First-principles data

cubic palladium nickel antimonide (PdNiSb) (space group F$\bar{4}$3m, #216), substitutional Pb on the Sb site, 1/8 substitution / DFT-r2SCAN / density of states within about 0.4 eV of the Fermi level 0.651 states/eV per atom